r²SCAN+rVV10 run on P21/c monoclinic phase of Hf₀.₅Zr₀.₅O₂ with Lu dopants at 12.5% of cation sites and charge-neutralizing O vacancies at 3.12% of sites, stress-free, one quasi-random Hf14Zr14Lu4O62 cell (remark: not checked against measurements) finished: B_VRH = 197 GPa, isotropic aggregate shear modulus, (G_V + G_R)/2 = 90 GPa
PBEsol ΔSCF on HSE06 geometries run on amorphous SiO₂ on (010) β-Ga₂O₃, O atom (bonded to 2 Ga at 1.77 to 1.79 Å with an angle of 118°; 0.8 Å into the β-Ga2O3 from the interface) in a stack (remark: atoms' shifts narrowly missed their lab check; one small model of the interface) finished: O 1s binding energy shift with respect to the average peak position within the β-Ga₂O₃ = -1.18 eV, initial-state part of the O 1s shift (relative to the mean line inside the β-Ga2O3) = -1.31 eV, final-state (screening) part of the O 1s shift (relative to the mean line inside the β-Ga2O3) = 0.13 eV